Computed values

According to r²SCAN+U, CoCu2LaRa2O7 (space group Pmmm) has a net magnetization of 0.0 μ_B/atom.
According to DFT-r2SCAN, MnCoSi2 (space group P4/mmm) has a net magnetization of 0.0 μ_B/atom.
According to DFT-r2SCAN, Pb3Gd8O8 (space group C2/m) has a net magnetization of 0.0 μ_B/atom.
According to r²SCAN+rVV10, the cesium bismuth neptunium selenide Cs3Bi3NpSe8 (space group R-3m) has a net magnetization of 0.0 μ_B/atom.
At the r²SCAN+rVV10 level, the barium manganese uranium sulfide Ba3MnU2S9 (space group P-3m1) shows a net magnetization of 0.0 μ_B/atom.
At the r²SCAN+U level, Sr4MnRuO8 (space group Cmmm) shows a net magnetization of 0.0 μ_B/atom.
At the DFT-r2SCAN level, PdGeIrO6 (space group P-31c) shows a net magnetization of 0.1 μ_B/atom.
According to DFT-r2SCAN, the scandium iron boride ScFeB2 (space group Pnma) has a net magnetization of 0.3 μ_B/atom.
According to DFT-r2SCAN, intermetallic HfTi4Ta (space group C2/m) has a net magnetization of 0.0 μ_B/atom.
According to r²SCAN+rVV10, the cerium yttrium gallium bromide CeYGa2Br2 (space group P3m1) has a net magnetization of 0.0 μ_B/atom.
According to DFT-r2SCAN, the strontium tin nitride Sr9Sn3N2 (space group P-3m1) has a net magnetization of 0.1 μ_B/atom.
At the r²SCAN+U level, the uranium neptunium chloride UNpCl6 (space group R-3) shows a net magnetization of 0.9 μ_B/atom.
According to r²SCAN+U, the magnesium nickel cobalt oxide MgNiCo2O6 (space group P-1) has a net magnetization of 0.0 μ_B/atom.
At the DFT-r2SCAN level, intermetallic FePd6Pt5 (space group Immm) shows a net magnetization of 0.6 μ_B/atom.
At the r²SCAN+U+rVV10 level, Cr3TeI6Br (space group P3m1) shows a net magnetization of 0.8 μ_B/atom.
At the r²SCAN+rVV10 level, the cesium potassium plutonium chloride Cs2KPuCl6 (space group P21/c) shows a net magnetization of 0.0 μ_B/atom.
According to r²SCAN+U, the cesium sodium plutonium bromide Cs2NaPuBr5 (space group Cmc21) has a net magnetization of 0.7 μ_B/atom.
At the r²SCAN+U+rVV10 level, the cesium thallium chromium chloride CsTlCrCl6 (space group P312) shows a net magnetization of 0.2 μ_B/atom.
At the DFT-r2SCAN level, the titanium iron iridium germanide TiFeIrGe (space group F-43m) shows a net magnetization of 0.0 μ_B/atom.
According to DFT-r2SCAN, intermetallic Ni5Zn2 (space group Cccm) has a net magnetization of 0.3 μ_B/atom.
According to DFT-r2SCAN, HfVGaN (space group P-3m1) has a net magnetization of 0.0 μ_B/atom.
At the r²SCAN+U level, TlPu2F8 (space group C2/m) shows a net magnetization of 0.8 μ_B/atom.
According to DFT-r2SCAN, Cr2Ta4C3As3 (space group C2/c) has a net magnetization of 0.4 μ_B/atom.
According to r²SCAN+U+rVV10, the copper rhodium bromide Cu5RhBr12 (space group C2/m) has a net magnetization of 0.2 μ_B/atom.
At the DFT-r2SCAN level, intermetallic WNi9Zn2 (space group P4/mmm) shows a net magnetization of 0.0 μ_B/atom.
At the r²SCAN+U+rVV10 level, K2PbCoCl6 (space group P-1) shows a net magnetization of 0.0 μ_B/atom.
According to DFT-r2SCAN, Fe2NiPd (space group I4/mmm) has a net magnetization of 1.8 μ_B/atom.
At the DFT-r2SCAN level, intermetallic Ca3MgZn (space group Pm-3m) shows a net magnetization of 0.1 μ_B/atom.
According to r²SCAN+U, the potassium manganese chloride K2MnCl6 (space group Fm-3m) has a net magnetization of 0.0 μ_B/atom.
According to DFT-r2SCAN, the potassium osmium fluoride KOsF6 (space group R-3) has a net magnetization of 0.0 μ_B/atom.
According to r²SCAN+U+rVV10, the manganese neptunium bromide MnNpBr5 (space group C2/c) has a net magnetization of 1.3 μ_B/atom.
According to DFT-r2SCAN, the copper nickel chromium selenide Cu3NiCr8Se16 (space group R3m) has a net magnetization of 0.7 μ_B/atom.